First-principles data

WMo8 (space group I4/mmm, tetragonal), (101)-oriented surface, t_film = 8.9 Å / optPBE-vdW / DOS within ~0.2 eV of E_F: 0.962 states/eV per atom
SrCaPtAl (space group R3m), (11-20) surface, 6.5 Å film / DFT-HSE06 (remark: doubtful) / DOS within ~0.2 eV of E_F: 0.673 states/eV per atom
Ba2Cd (space group I4/mmm) / r2SCAN+SOC / DOS within ~0.2 eV of E_F: 0.992 states/eV per atom / mean Fermi velocity ⟨v_F⟩: 4.283 10⁵ m/s
HfTiAuCu (space group P4mm, tetragonal), (110)-oriented surface, t_film = 4.6 Å / r2SCAN+SOC (remark: doubtful) / DOS within ~0.2 eV of E_F: 1.010 states/eV per atom
YPt2Al (space group P6_3/mmc, hexagonal), (10-10)-oriented surface, t_film = 11.2 Å / vdW-DF-cx / DOS within ~0.2 eV of E_F: 0.528 states/eV per atom
YbNi4P2 (space group P4_2/mnm, tetragonal), (001)-oriented surface, t_film = 8.8 Å / DFT-HSE06 / DOS within ~0.2 eV of E_F: 0.526 states/eV per atom
TiRu6Al5 (space group Cmmm), (010) surface, 19.0 Å film / DFT-HSE06 / DOS within ~0.2 eV of E_F: 0.534 states/eV per atom
PtSeTe (space group P2_1/m, monoclinic) / DFT-HSE06 / DOS within ~0.2 eV of E_F: 0.242 states/eV per atom